First-principles data

- H6K2Pt (Fm-3m, No. 225), biaxially strained by +2.4% in the (110) plane: PET-OMat-S (machine-learned potential) energy relative to the unstrained cell 1.617 meV/atom, mean in-plane stress, positive in tension 0.682 GPa
- D019 AlTi3, +0.5% strain applied along the [0001] axis: r²SCAN+rVV10 energy relative to the unstrained cell 0.264 meV/atom, uniaxial stress, positive in tension 0.965 GPa
- ordered Cd0.5Hg0.5S0.5Te0.5 (P3m1, No. 156), biaxially strained by +1% in the (0001) plane: PET-OMat-S (machine-learned potential) energy relative to the unstrained cell 1.213 meV/atom, mean in-plane stress, positive in tension 0.617 GPa
- CGeSi4 (Imm2, No. 44), uniaxially strained by +3% along [100], zero transverse strain: DFT (PBEsol) (remark: doubtful) energy relative to the unstrained cell 8.474 meV/atom
- InGaS3 (R3c), -3% biaxial strain in the (0001) plane: SevenNet-l3i5+D3(BJ) (machine-learned potential) energy relative to the unstrained cell 21.17 meV/atom, mean in-plane stress, positive in tension -5.745 GPa
- ordered Ge0.875Si0.125 (C2/m, No. 12), +1% biaxial strain in (001), no Poisson relaxation: GFN1-xTB (tight binding) energy relative to the unstrained cell 2.391 meV/atom, mean in-plane stress, positive in tension 1.490 GPa
- Au4Cu3PdSn4 (C2/m, No. 12), -2.4% strain applied along the [001] axis: SevenNet-0 (machine-learned potential) energy relative to the unstrained cell 1.554 meV/atom, uniaxial stress, positive in tension -1.093 GPa
- Y2ScIn3N6 (C2), +2.4% uniaxial strain along [001], other dimensions held: DFT (PBEsol) energy relative to the unstrained cell 6.927 meV/atom, uniaxial stress, positive in tension 7.200 GPa
- CSeSnZn (I212121, No. 24), -1.5% strain applied along the [010] axis: PBEsol+U energy relative to the unstrained cell 0.868 meV/atom, uniaxial stress, positive in tension -0.956 GPa
- La3YO6 (P3m1), -3% uniaxial strain along [1-100], other dimensions held: DFT (PBE) energy relative to the unstrained cell 9.544 meV/atom, uniaxial stress, positive in tension -6.436 GPa
- MoSSe (P-3m1, No. 164), biaxially strained by +0.8% in the (0001) plane: PET-OMat-S+D3(BJ) (machine-learned potential) energy relative to the unstrained cell 1.828 meV/atom, mean in-plane stress, positive in tension 1.905 GPa
- ordered Zn0.5Hg0.5Te (R3m, No. 160), biaxially strained by -1% in the (0001) plane: Stillinger-Weber (force field) energy relative to the unstrained cell 1.650 meV/atom, mean in-plane stress, positive in tension -0.848 GPa
- K2O6SbTa (P4/mmm, No. 123), +1% strain applied along the [110] axis: SevenNet-0 (machine-learned potential) energy relative to the unstrained cell 1.048 meV/atom, uniaxial stress, positive in tension 2.577 GPa
- Al4As2In3P5 (Cm, No. 8), strained +2.4% in shear between [001] and [010]: PET-MAD-S 1.6+D3(BJ) (machine-learned potential) energy relative to the unstrained cell 2.025 meV/atom, shear stress 1.156 GPa
- SiO2 (P6222), -1.2% biaxial strain in the (10-10) plane: PET-OMat-S (machine-learned potential) energy relative to the unstrained cell 2.682 meV/atom, mean in-plane stress, positive in tension -2.529 GPa
- AsGa2InP2 (Imm2, No. 44), uniaxially strained by -2.4% along [100], zero transverse strain: GFN1-xTB (tight binding) energy relative to the unstrained cell 5.223 meV/atom, uniaxial stress, positive in tension -3.017 GPa